DFT results

Compound  Symmetry  System  Method  Remark  Result
orthorhombic LaY$_4$  Cmmm, #65  -  WC  -  DOS within ~0.2 eV of E$_F$ 1.734 states/eV per atom
cubic ScRu$_2$  Fd-3m, #227  -  PBEsol  -  DOS within ~0.2 eV of E$_F$ 1.042 states/eV per atom; polycrystalline shear modulus in the Voigt-Reuss-Hill approximation 46.30 GPa; VRH Young's modulus 129.3 GPa; c$_{11}$ 239.2 GPa; c$_{12}$ 193.0 GPa; c$_{44}$ 73.51 GPa
rhombohedral Ti$_5$CN$_4$  R-3m, #166  -  r2SCAN  -  DOS within ~0.2 eV of E$_F$ 0.387 states/eV per atom
LaB4C4  P-6m2  +1.2% biaxial strain in the (0001) plane  AM05  -  DOS within ~0.2 eV of E$_F$ 0.424 states/eV per atom
rhombohedral Pt$_3$CuGe$_6$  R-3m, #166  -  r2SCAN  -  DOS within ~0.2 eV of E$_F$ 0.311 states/eV per atom
rhombohedral Ti$_4$IrNi$_3$  R-3m, #166  +1.6% biaxial strain in the (0001) plane  SOGGA  -  DOS within ~0.2 eV of E$_F$ 1.252 states/eV per atom; strain energy 5.290 meV/atom; avg. in-plane stress (+ = tension) 4.313 GPa
Mn2Fe5Pt  Imm2  on the lattice of Mn2Fe5Ni  HSE06  doubtful: the cells may be in different spin or electronic states, so their differences needn't come from the stated change  DOS within ~0.2 eV of E$_F$ 0.587 states/eV per atom
ReRh5Ni2  I4/mmm  -  PBEsol  -  DOS within ~0.2 eV of E$_F$ 1.207 states/eV per atom; spin polarization P close to the Fermi level -10.07 %; largest atomic spin magnetic moment 0.251 μ_B
orthorhombic Pt$_3$Ni$_3$Cd$_2$  Pmmm, #47  -  HSE06  -  DOS within ~0.2 eV of E$_F$ 0.263 states/eV per atom; spin polarization P close to the Fermi level -17.55 %; largest atomic spin magnetic moment 0.968 μ_B
trigonal Cd$_3$PrBi$_2$  P-3m1, #164  -  PBEsol+SOC  -  DOS within ~0.2 eV of E$_F$ 1.478 states/eV per atom; largest atomic spin magnetic moment 2.126 μ_B; largest magnitude of the atomic orbital moment μ$_L$ 2.206 μ_B
La5As4Bi  I4/mmm  -1% uniaxial strain along [110]  AM05  -  DOS within ~0.2 eV of E$_F$ 0.100 states/eV per atom
tetragonal MgFePd$_6$  P4/mmm, #123  +2% biaxial strain in the (001) plane  HSE06  -  DOS within ~0.2 eV of E$_F$ 0.406 states/eV per atom; spin polarization P close to the Fermi level -42.68 %; largest atomic spin magnetic moment 3.691 μ_B